First-principles data

r2SCAN+SOC gives the neutral point defect V_{Sc} (6-fold site) in GeN₂Sc₃ in P6₃/mmc (cell size N_atoms = 36) an average DOS within approximately ±0.4 eV of the Fermi level of 0.172 states/eV per atom.